## RhCl(CO)2 on MnP-type RhSi(011) (axes b < a < c), Si termination, precovered with 12.6 H per nm², 1.58 nm² cell
rev-vdW-DF2 results
remark: the layer rearranges into a higher form than its reference, and a lower one may exist; it may split as it lands
nearest surface Si distance from adsorbate Rh: 2.28 Å
shortest rhodium-rhodium bond from adsorbate to surface: 2.85 Å
nearest surface Si distance from adsorbate Cl: 2.18 Å
d_Rh–C of the adsorbed species: 1.91 Å
d_C–O of the adsorbed species: 1.15 Å
d_Rh–Cl of the adsorbed species: 2.63 Å